1. BN in Fmm2, neutral B vacancy, 24-atom cell, B-rich: r2SCAN (remark: doubtful: it includes the strain energy of another functional's geometry) energy of formation 10.26 eV
2. β-FeB in Pnma, (001) surface, 4.0 Å film: MACE-MPA-0 (machine-learned potential) surface energy per unit area 2.81 J m-2